Computed values

r2SCAN meta-GGA run on FeAgZn4 intermetallic [P4/mmm, no. 123] finished: interband ε2 (3 eV) = 17, interband ε2 (5 eV) = 5.4
r²SCAN+rVV10 run on titanium tantalum telluride TiTaTe4 [P2/m, no. 10] finished: interband ε2 (3 eV) = 7.3, interband ε2 (5 eV) = 8.7
r2SCAN meta-GGA run on Mg3Ag5Sn intermetallic [P6_3/mcm, no. 193] finished: interband ε2 (0.5 eV) = 83, interband ε2 (0.75 eV) = 66, interband ε2 (1 eV) = 47, interband ε2 (1.25 eV) = 43, interband ε2 (1.5 eV) = 36, interband ε2 (2 eV) = 18
r2SCAN meta-GGA run on Ba6Ag5Ga intermetallic [Immm, no. 71] finished: interband ε2 (0.5 eV) = 85, interband ε2 (0.75 eV) = 27, interband ε2 (1 eV) = 12, interband ε2 (1.25 eV) = 10, interband ε2 (1.5 eV) = 8.5, interband ε2 (2 eV) = 5.9
r2SCAN meta-GGA run on Mg3Ni2Pd intermetallic [P4/mmm, no. 123] finished: interband ε2 (3 eV) = 11, interband ε2 (5 eV) = 3.6
r2SCAN meta-GGA run on La2CuAu intermetallic [Amm2, no. 38] finished: interband ε2 (3 eV) = 7.5, interband ε2 (5 eV) = 5.0
r2SCAN meta-GGA run on calcium magnesium palladium antimonide Ca2MgPd4Sb3 [P-4m2, no. 115] finished: interband ε2 (0.5 eV) = 64, interband ε2 (0.75 eV) = 38, interband ε2 (1 eV) = 21, interband ε2 (1.25 eV) = 15, interband ε2 (1.5 eV) = 18, interband ε2 (2 eV) = 7.7
r2SCAN meta-GGA run on Ca2MgPt2In3 intermetallic [Cm, no. 8] finished: interband ε2 (0.5 eV) = 67, interband ε2 (0.75 eV) = 34, interband ε2 (1 eV) = 30, interband ε2 (1.25 eV) = 23, interband ε2 (1.5 eV) = 19, interband ε2 (2 eV) = 12
r2SCAN meta-GGA run on InGa8 intermetallic [I4/mmm, no. 139] finished: interband ε2 (0.5 eV) = 112, interband ε2 (0.75 eV) = 55, interband ε2 (1 eV) = 51, interband ε2 (1.25 eV) = 49, interband ε2 (1.5 eV) = 45, interband ε2 (2 eV) = 17
r2SCAN meta-GGA run on palladium indium telluride Pd7InTe2 [I4/mmm, no. 139] finished: interband ε2 (0.5 eV) = 43, interband ε2 (0.75 eV) = 66, interband ε2 (1 eV) = 54, interband ε2 (1.25 eV) = 38, interband ε2 (1.5 eV) = 32, interband ε2 (2 eV) = 16
r2SCAN meta-GGA run on Sr2Cu2Zn3 intermetallic [C2/m, no. 12] finished: interband ε2 (0.5 eV) = 69, interband ε2 (0.75 eV) = 48, interband ε2 (1 eV) = 37, interband ε2 (1.25 eV) = 22, interband ε2 (1.5 eV) = 14, interband ε2 (2 eV) = 9.3
r2SCAN meta-GGA run on PtAu2Sn8 intermetallic [C2/m, no. 12] finished: interband ε2 (0.5 eV) = 120, interband ε2 (0.75 eV) = 82, interband ε2 (1 eV) = 68, interband ε2 (1.25 eV) = 57, interband ε2 (1.5 eV) = 46, interband ε2 (2 eV) = 26
r2SCAN meta-GGA run on titanium rhodium arsenide Ti2Rh5As [Pbam, no. 55] finished: interband ε2 (3 eV) = 35, interband ε2 (5 eV) = 10
r2SCAN meta-GGA run on chromium boride Cr2B3 [Cmcm, no. 63] finished: interband ε2 (3 eV) = 13, interband ε2 (5 eV) = 11
r2SCAN meta-GGA run on anti-ThCr2Si2-type Er2BiO2 finished: interband ε2 (3 eV) = 1.3, interband ε2 (5 eV) = 9.2
r2SCAN meta-GGA run on Mg2Au4InSn [R-3m] finished: interband ε2 (0.5 eV) = 90, interband ε2 (0.75 eV) = 68, interband ε2 (1 eV) = 70, interband ε2 (1.25 eV) = 69, interband ε2 (1.5 eV) = 45, interband ε2 (2 eV) = 21
r2SCAN meta-GGA run on Sc3Zr2NbN6 [C2/m] finished: interband ε2 (0.5 eV) = 48, interband ε2 (0.75 eV) = 38, interband ε2 (1 eV) = 14, interband ε2 (1.25 eV) = 24, interband ε2 (1.5 eV) = 11, interband ε2 (2 eV) = 3.3
r2SCAN meta-GGA run on Ag2CuInSe4 [I-42m] finished: interband ε2 (3 eV) = 7.1, interband ε2 (5 eV) = 6.8
r2SCAN meta-GGA run on La8Zn2Si [C2/m] finished: interband ε2 (0.5 eV) = 89, interband ε2 (0.75 eV) = 68, interband ε2 (1 eV) = 51, interband ε2 (1.25 eV) = 43, interband ε2 (1.5 eV) = 35, interband ε2 (2 eV) = 24
r2SCAN meta-GGA run on ordered SnAs0.8P0.2 [I4/mmm, no. 139] finished: interband ε2 (3 eV) = 16, interband ε2 (5 eV) = 2.3
r2SCAN meta-GGA run on Nb4NiRh4 [I4/mmm] finished: interband ε2 (3 eV) = 29, interband ε2 (5 eV) = 11
r2SCAN meta-GGA run on Tm2Al3Si2 [C2/m] finished: interband ε2 (0.5 eV) = 35, interband ε2 (0.75 eV) = 33, interband ε2 (1 eV) = 32, interband ε2 (1.25 eV) = 30, interband ε2 (1.5 eV) = 30, interband ε2 (2 eV) = 29
r2SCAN meta-GGA run on ZrTiMoPt intermetallic [F-43m, no. 216] finished: interband ε2 (3 eV) = 20, interband ε2 (5 eV) = 11
r2SCAN meta-GGA run on copper palladium selenide CuPdSe4 [C2/m, no. 12] finished: interband ε2 (3 eV) = 7.6, interband ε2 (5 eV) = 2.8
r2SCAN meta-GGA run on Nb4CTe5 [C2/m] finished: interband ε2 (0.5 eV) = 29, interband ε2 (0.75 eV) = 25, interband ε2 (1 eV) = 22, interband ε2 (1.25 eV) = 18, interband ε2 (1.5 eV) = 16, interband ε2 (2 eV) = 13
r2SCAN meta-GGA run on Sc2Pd6Ga intermetallic [R-3m, no. 166] finished: interband ε2 (3 eV) = 14, interband ε2 (5 eV) = 6.1
r2SCAN meta-GGA run on SrRh2SnAs [P4/nmm] finished: interband ε2 (3 eV) = 8.0, interband ε2 (5 eV) = 6.7
r2SCAN meta-GGA run on Ni2Ir intermetallic [Immm, no. 71] finished: interband ε2 (3 eV) = 16, interband ε2 (5 eV) = 5.2
r2SCAN meta-GGA run on YRuRhSi2 [I-4m2] finished: interband ε2 (0.5 eV) = 15, interband ε2 (0.75 eV) = 27, interband ε2 (1 eV) = 23, interband ε2 (1.25 eV) = 12, interband ε2 (1.5 eV) = 15, interband ε2 (2 eV) = 18
r2SCAN meta-GGA run on FeRh2Pt intermetallic [Pmm2, no. 25] finished: interband ε2 (3 eV) = 15, interband ε2 (5 eV) = 5.3
r2SCAN meta-GGA run on BaAu6Si2 [P4/mmm] finished: interband ε2 (3 eV) = 10, interband ε2 (5 eV) = 5.1
r2SCAN meta-GGA run on platinum cadmium antimonide Pt5CdSb [P4/mmm, no. 123] finished: interband ε2 (0.5 eV) = 34, interband ε2 (0.75 eV) = 46, interband ε2 (1 eV) = 68, interband ε2 (1.25 eV) = 44, interband ε2 (1.5 eV) = 33, interband ε2 (2 eV) = 29